First-principles data

When Sc3GaN (#221) is calculated with r2SCAN, the density of states within about 0.2 eV of the Fermi level is 0.441 states/eV per atom, the shear modulus (Hill average) is 93.95 GPa, the Young's modulus (Hill average) is 223.0 GPa, the elastic constant C11 is 254.7 GPa, the elastic constant C12 is 50.47 GPa and the elastic constant C44 is 88.88 GPa.

We ran AM05 on In2Ga3P3O3 (Pmm2) and found that its mean electron mass is 0.17 electron masses.

When Cu2MoBr6 (#148) ((0001)-plane biaxial strain: -2.4%) is calculated with r2SCAN+D3(BJ), the lattice constant a is 6.410 Å, the lattice constant c is 18.77 Å, the density is 5.242 g/cm³, the mean distance to the nearest neighbour is 2.348 Å, the shortest distance from Mo to its first shell of neighbours is 2.558 Å and the longest distance from Mo to its first shell of neighbours is 2.558 Å.

When ZrTaNb2N4 (#99) is calculated with M06-SX, the theoretical band gap is 0.0 eV.